{"formula": "tetragonal indium(II) telluride", "sg": "I4/mcm, #140", "xc": "derived from Boltzmann transport at a constant relaxation time (r²SCAN's bands fitted to HSE06's, with spin-orbit coupling), and from Boltzmann transport with scattering in proportion to the density of states (r²SCAN's bands fitted to HSE06's, with spin-orbit coupling)", "undoped Seebeck coefficient at 300 K on which both scattering models agree [μV/K]": 0.0}
{"formula": "orthorhombic Bi2Sr3O", "sg": "Cmcm, #63", "xc": "derived from Boltzmann transport at a constant relaxation time (r²SCAN's bands fitted to HSE06's, with spin-orbit coupling), and from Boltzmann transport with scattering in proportion to the density of states (r²SCAN's bands fitted to HSE06's, with spin-orbit coupling)", "undoped Seebeck coefficient at 300 K on which both scattering models agree [μV/K]": 2}
{"formula": "Hf3S4", "sg": "Pnnm", "xc": "derived from Boltzmann transport at a constant relaxation time (r²SCAN's bands fitted to HSE06's, with spin-orbit coupling), and from Boltzmann transport with scattering in proportion to the density of states (r²SCAN's bands fitted to HSE06's, with spin-orbit coupling)", "undoped Seebeck coefficient at 300 K on which both scattering models agree [μV/K]": 0.0}
{"formula": "tetragonal SnSrSb2", "sg": "I-42d, #122", "case": "temperature: 300, bands: hse06", "xc": "derived from Boltzmann transport at a constant relaxation time (r²SCAN's bands fitted to HSE06's, with spin-orbit coupling), and from Boltzmann transport with scattering in proportion to the density of states (r²SCAN's bands fitted to HSE06's, with spin-orbit coupling)", "undoped Seebeck coefficient at 300 K on which both scattering models agree [μV/K]": 131}
{"formula": "tetragonal Bi2SnSr", "sg": "I-42d, #122", "case": "temperature: 300, bands: hse06", "xc": "derived from Boltzmann transport at a constant relaxation time (r²SCAN's bands fitted to HSE06's, with spin-orbit coupling), and from Boltzmann transport with scattering in proportion to the density of states (r²SCAN's bands fitted to HSE06's, with spin-orbit coupling)", "undoped Seebeck coefficient at 300 K on which both scattering models agree [μV/K]": 0.0}
{"formula": "cubic Hf2NiS4", "sg": "Fd-3m, #227", "xc": "derived from Boltzmann transport at a constant relaxation time (r²SCAN's bands fitted to HSE06's, with spin-orbit coupling), and from Boltzmann transport with scattering in proportion to the density of states (r²SCAN's bands fitted to HSE06's, with spin-orbit coupling)", "undoped Seebeck coefficient at 300 K on which both scattering models agree [μV/K]": 12}